DFT results

Nb6Cr in #12, -0.5% uniaxial strain along [100] by SevenNet-l3i5 (machine-learned potential) => strain energy E_s 0.096 meV/atom, σ (uniaxial, tension positive) -0.334 GPa
SnSi2 in Imma, -2.25% biaxial strain in the (001) plane by DFT (PBEsol) => density of states N(E) averaged over approximately E_F ± 0.2 eV 0.187 states/eV per atom, strain energy E_s 7.655 meV/atom, mean in-plane stress σ_∥ (positive = tensile) -2.174 GPa
TaPd in P4/nmm by hybrid DFT (HSE06) => density of states N(E) averaged over approximately E_F ± 0.4 eV 0.398 states/eV per atom
VPd2Cu in #139 by DFT (r2SCAN) => density of states N(E) averaged over approximately E_F ± 0.4 eV 0.671 states/eV per atom, maximum spin magnetic moment on a single atom 1.872 μ_B